DFT (LDA) run on Na2Ga2S3Se (space group R3m) (remark: doubtful: it includes the strain energy of another functional's geometry) finished: formation energy from the elements = -0.31 eV per atom
hybrid DFT (HSE06) run on Cd2PbS2Te (space group P3m1) finished: formation energy from the elements = -0.55 eV per atom
DFT (LDA) run on Ba2Rh (space group P-3m1) finished: formation energy from the elements = -0.15 eV per atom
PET-OMat-S (machine-learned potential) run on W2GaC (space group P63/mmc) finished: formation energy from the elements = 0.06 eV per atom
hybrid DFT (HSE06) run on Pb5Se4Te (space group R3m) finished: formation energy from the elements = -0.44 eV per atom
DFT (LDA) run on Ni6Cu2C (space group Fm-3m) finished: formation energy from the elements = -0.01 eV per atom
DFT (LDA) run on RhPtNiAl3 (space group P4mm) finished: formation energy from the elements = -0.92 eV per atom
hybrid DFT (HSE06) run on CaAl3Zn (space group I4mm) (remark: doubtful: it includes the strain energy of another functional's geometry) finished: formation energy from the elements = -0.28 eV per atom
DFT (r2SCAN) run on Au3Ag2Sn (space group R32) finished: formation energy from the elements = -0.03 eV per atom
HSE06+D3(BJ) run on ordered ScSi0.5Ge0.5Te3 (space group R3) finished: formation energy from the elements = -0.81 eV per atom
SevenNet-0 (machine-learned potential) run on ordered ZnIn0.5Ga1.5O4 (space group R-3m) finished: formation energy from the elements = -1.72 eV per atom
WC run on ordered Rb0.5K0.5ZnP (space group P-3m1) finished: formation energy from the elements = -0.44 eV per atom
MACE-MPA-0+D3(BJ) (machine-learned potential) run on Cs2NaNbSe4 (space group I-42m) finished: formation energy from the elements = -1.07 eV per atom
r2SCAN+rVV10 run on Hf3NbC2Si2 (space group P3m1) finished: formation energy from the elements = -0.82 eV per atom
DFT (PBEsol) run on LuGaAl2Se6 (space group R3m) finished: formation energy from the elements = -0.97 eV per atom
DFT (PBEsol) run on Nb3Sb (space group Pm-3n) finished: formation energy from the elements = -0.34 eV per atom
SevenNet-l3i5 (machine-learned potential) run on CsSrCO3F (space group P-6m2) finished: formation energy from the elements = -2.44 eV per atom
DFT (r2SCAN) run on InYAuAg (space group F-43m) finished: formation energy from the elements = -0.62 eV per atom
r2SCAN+rVV10 run on BaPdNiSi (space group R3m) finished: formation energy from the elements = -0.55 eV per atom
DFT (r2SCAN) run on BiTeO (space group I4/mmm) finished: formation energy from the elements = -0.73 eV per atom
DFT (r2SCAN) run on Na2AsPS4 (space group P1) finished: formation energy from the elements = -0.74 eV per atom
DFT (r2SCAN) run on Ga4AlInN4SbP (space group Cm) finished: formation energy from the elements = -0.23 eV per atom
PET-OMAD-S (machine-learned potential) run on NaSr2LaSe4 (space group P2/m) finished: formation energy from the elements = -1.84 eV per atom
hybrid DFT (HSE06) run on LaCu2B2C (space group I4/mmm) (remark: doubtful: it includes the strain energy of another functional's geometry) finished: formation energy from the elements = -0.22 eV per atom